According to r2SCAN+rVV10, AuSbSe (C2/c, no. 15) has a formation energy relative to the convex hull of 1 meV/atom, a cohesion energy of 3.27 eV per atom, a crystallographic density Dx of 8.97 g/cc and a ΔEf with SOC of -0.167 eV per atom.
According to r2SCAN meta-GGA, WFe₅ (P4/mmm, no. 123) has a real relative permittivity (n² − k²) at 633 nm of -1.2 and an imaginary part of the relative permittivity at 633 nm of 23.
According to r2SCAN meta-GGA, Ag4Au7Al (P-3m1) has a ΔEf of -0.08 eV per atom.
According to r2SCAN meta-GGA, RbRu₂O₈ (R3̄m, no. 166) has a Curie temperature TC of 85 K, a molecular-field ordering temperature of 110 K, a paramagnetic Curie temperature θp of 110 K and a bandwidth of the spin-wave dispersion of 179 meV.